Simulation summary

crystal & symmetry & functional & result \\
\hline
La10 N3 Sn4 & I4/mmm, no. 139 & r2SCAN & electrons per atom (filled shells, La 5d) 1.9; band centre from the Fermi level (filled shells, La 5d) -2.09 eV; electrons per atom (filled shells, La 4f) 0.2; band centre from the Fermi level (filled shells, La 4f) -1.94 eV; electrons per atom (filled shells, Sn 5s) 1.4; band centre from the Fermi level (filled shells, Sn 5s) -7.14 eV \\
PrLuO3 perovskite & - & r2SCAN & electrons per atom (filled shells, O 2p) 4.9; band centre from the valence band top (filled shells, O 2p) -1.87 eV \\
Ba2Ni4CuSi4 & C2/m & r2SCAN & electrons per atom (filled shells, Ba 5p) 6.0; band centre from the Fermi level (filled shells, Ba 5p) -13.68 eV; electrons per atom (filled shells, Ni 3d) 8.9; band centre from the Fermi level (filled shells, Ni 3d) -2.38 eV; electrons per atom (filled shells, Cu 3d) 9.7; band centre from the Fermi level (filled shells, Cu 3d) -3.68 eV \\
Br2 F4 Na1 Sb1 & P42/m, no. 84 & r2SCAN & electrons per atom (filled shells, F 2p) 5.6; band centre from the valence band top (filled shells, F 2p) -3.54 eV \\
SnAs4Se7 & P-3m1 & r²SCAN+rVV10 & electrons per atom (filled shells, Se 4p) 4.3; band centre from the valence band top (filled shells, Se 4p) -3.15 eV \\
Ca1 Nb2 Rh3 & P4/mmm, no. 123 & r2SCAN & electrons per atom (filled shells, Nb 4d) 4.1; band centre from the Fermi level (filled shells, Nb 4d) -3.25 eV; electrons per atom (filled shells, Rh 4d) 8.3; band centre from the Fermi level (filled shells, Rh 4d) -3.12 eV \\
O6 P2 Pb1 & P21/c, no. 14 & r2SCAN & electrons per atom (filled shells, Pb 6s) 1.9; band centre from the valence band top (filled shells, Pb 6s) -4.46 eV; electrons per atom (filled shells, Pb 6p) 0.8; band centre from the valence band top (filled shells, Pb 6p) -3.84 eV; electrons per atom (filled shells, P 3p) 1.1; band centre from the valence band top (filled shells, P 3p) -5.96 eV \\
Au2 Cu1 Sc3 Zn3 & P-62m, no. 189 & r2SCAN & electrons per atom (filled shells, Zn 3d) 10; band centre from the Fermi level (filled shells, Zn 3d) -7.31 eV \\
InZr4Se8 & R-3m & r²SCAN+rVV10 & electrons per atom (filled shells, In 5s) 1.7; band centre from the Fermi level (filled shells, In 5s) -3.92 eV; electrons per atom (filled shells, In 5p) 1.1; electrons per atom (filled shells, Zr 4d) 2.8; electrons per atom (filled shells, Se 4p) 4.5; band centre from the Fermi level (filled shells, Se 4p) -3.58 eV \\
B3 Ta1 Ti1 & Cmcm, no. 63 & r2SCAN & electrons per atom (filled shells, Ti 3d) 2.9; band centre from the Fermi level (filled shells, Ti 3d) -3.24 eV; electrons per atom (filled shells, Ta 5d) 3.9; band centre from the Fermi level (filled shells, Ta 5d) -3.56 eV; electrons per atom (filled shells, B 2p) 2.6; band centre from the Fermi level (filled shells, B 2p) -5.21 eV \\
Ag1 Cu1 F6 Ir1 & P42nm, no. 102 & r2SCAN & electrons per atom (filled shells, Ag 4d) 9.8; band centre from the Fermi level (filled shells, Ag 4d) -1.53 eV; electrons per atom (filled shells, Cu 3d) 9.3; band centre from the Fermi level (filled shells, Cu 3d) -1.90 eV; electrons per atom (filled shells, Ir 5d) 6.8; band centre from the Fermi level (filled shells, Ir 5d) -2.27 eV \\
CaLaCu10 & Pmmm & r2SCAN & electrons per atom (filled shells, La 5d) 2.5; band centre from the Fermi level (filled shells, La 5d) -2.86 eV; electrons per atom (filled shells, La 4f) 0.2; band centre from the Fermi level (filled shells, La 4f) -2.53 eV; electrons per atom (filled shells, Cu 3d) 9.8; band centre from the Fermi level (filled shells, Cu 3d) -3.19 eV \\
C6H5ClN2O & P21/c & r²SCAN+rVV10 & electrons per atom (filled shells, N 2p) 3.9; band centre from the valence band top (filled shells, N 2p) -4.32 eV; electrons per atom (filled shells, Cl 3p) 5.0; band centre from the valence band top (filled shells, Cl 3p) -2.70 eV \\
ordered Na2Se0.5S0.5 & I41/amd, no. 141 & r²SCAN+rVV10 & electrons per atom (filled shells, Se 4p) 5.4; band centre from the valence band top (filled shells, Se 4p) -0.58 eV; electrons per atom (filled shells, S 3p) 5.4; band centre from the valence band top (filled shells, S 3p) -0.73 eV \\
Ba1 Cs2 O7 P2 & P21/c, no. 14 & r2SCAN & electrons per atom (filled shells, Cs 5p) 6.0; band centre from the valence band top (filled shells, Cs 5p) -6.42 eV; electrons per atom (filled shells, Ba 5p) 5.9; band centre from the valence band top (filled shells, Ba 5p) -10.29 eV; electrons per atom (filled shells, P 3p) 1.1; band centre from the valence band top (filled shells, P 3p) -4.65 eV \\
Au5 Br1 Rb8 & I-4, no. 82 & r2SCAN & electrons per atom (filled shells, Rb 4p) 6.0; band centre from the Fermi level (filled shells, Rb 4p) -13.25 eV; electrons per atom (filled shells, Au 5d) 9.9; band centre from the Fermi level (filled shells, Au 5d) -4.24 eV; electrons per atom (filled shells, Br 4p) 5.8; band centre from the Fermi level (filled shells, Br 4p) -5.02 eV \\